a slab model of the orthorhombic Pca21 ZrO2 (001) surface (free-standing, 6 cation layers) (polar axis along c, 1×2 supercell (53 Å²) with 2 OH⁻ adsorbed on the positive surface and 2 H⁺ on the negative surface, 1 Ca substituting for Zr and 1 oxygen vacancy, dopants in the outermost cation layer of the positive polar surface) was studied in LDA on r2SCAN+rVV10 geometries (remark: not checked against measurements; the doped film is only metastable; sensitive to the arrangement of H), where its ΔE_vac(doped) − ΔE_vac(undoped) with ΔE_vac taken as positive minus negative polar face equals 0.79 eV.
a t-Hf0.5Zr0.5O2 (101) slab in vacuum (P42/nmc, 6 cation layers) (indexed on a 3.6 × 3.6 × 5.2 Å cell, Hf and Zr in alternate planes, with 2 H2O taken up on each face, doped with 2 N for O and 1 O vacancy per 45 Å² cell, dopants in the outermost cation layer at the face with the higher vacuum level before doping) was studied in PBEsol on r2SCAN+rVV10 geometries (remark: not checked against measurements; sensitive to the arrangement of H), where its dopant-induced change in the vacuum energy difference across the slab (surface with higher E_vac before doping minus the opposite surface) equals -0.60 eV.
a slab model of the orthorhombic Pca21 Hf0.5Zr0.5O2 (001) surface (free-standing, 6 cation layers) (P along c, Hf/Zr alternating planes, 1×2, +P face capped with 2 OH⁻ and −P face with 2 H⁺, 1×Ba_Hf and 1×V_O per 53 Å² cell, dopants in the centre layers) was studied in PBEsol on r2SCAN+rVV10 geometries (remark: not checked against measurements; includes a rearrangement of a face; sensitive to the arrangement of H; its sign can depend on which middle layer the dopants took), where its ΔE_vac(doped) − ΔE_vac(undoped) with ΔE_vac taken as positive minus negative polar face equals -0.40 eV.